Simulation summary

## SnGe6Si9 [Pm], Ga substituting for Si (site 1 of 9), 1 in 18
GGA-PBEsol results
substitution energy: 0.13 eV

## InGeGaTe3 [Fmm2]
DFT-LDA results
density of states within about 0.4 eV of the Fermi level: 0.373 states/eV per atom

## Cd3Mg2Te5 [Imm2], (100) surface plane, 4.6 Å film
r²SCAN results
ionization potential: 5.87 eV

## vanadium(IV) selenide, isolated sheet
GGA-PBEsol results
lattice constant a: 3.272 Å
height between the outermost atoms: 3.184 Å